Computed values

According to r2SCAN+rVV10//rev-vdW-DF2, CH3C(C)C(CH2)CH2* dissociation to CH2CCH2* + CH3CC* on RuAl(100)-Al (remark: not checked against measurements) has a ΔE of reaction with adsorbates at infinite separation of 0.85 eV. At the r2SCAN+rVV10//rev-vdW-DF2 level, SiH2Cl(ads) → SiH2(ads) + Cl(ads) on the Ir(111) surface (remark: not checked against measurements) shows a ΔE of reaction with adsorbates at infinite separation of -0.36 eV.